First-principles data

- (1̄11)-oriented monoclinic ZrO₂ after surface hydroxylation (4.5 × 10¹⁴ OH/cm² in bridging sites), surface O atom (bonded to 2 Zr, and to Zr of the adsorbate; 0.4 Å below the adsorbate-free surface's top heavy atom) beside the adsorbed product of the step (O)2Zr(C5H5)(NMe2)* + H2O → (O)2Zr(C5H5)(OH)* + HNMe2 (earlier: ZrCp(NMe2)3 binds at O-H and loses NMe2 as HNMe2, then the grafted group loses NMe2 as HNMe2 to another O-H), adsorbed at a surface density of 0.75 × 10¹⁴ per cm²: r2SCAN+rVV10 (remark: the product may have lower forms) shortest O-Zr bond distance 2.13 Å, longest O-Zr bond distance 2.19 Å, oxygen–zirconium bond distance to the adsorbate 2.08 Å